Calculated properties

Ni2AuSn, (110) thin film, about 9 Å thick; PBE; work function 4.74 eV
Al, (111) thin film, about 12 Å thick; LDA; work function 4.19 eV
Sn3Si2CGe4 (space group Imm2), (100) surface, 6.0 Å film; PBEsol; work function 4.63 eV
In2GaAsSb2 (010) surface (space group Imm2), 19.9 Å film; PBEsol; work function 4.51 eV
Fe6Co5Ni (010) surface (space group Cmmm), 5.9 Å film; r2SCAN; work function 4.90 eV
Ni2GeSi (100) surface (space group P21), 13.8 Å film; PBE; work function 4.44 eV
TlGaSeTe (space group P63mc), 2D sheet, 1 layer; PBE+D3(BJ); work function 4.75 eV
LiZn, (111) film, about 11 Å thick; LDA; work function 2.94 eV